RPBE gives a Sb adatom on Cu(111) (remark: the same calculation in r2SCAN+rVV10 missed its lab check on barriers) a hopping diffusion barrier in the easiest direction of 0.040 eV.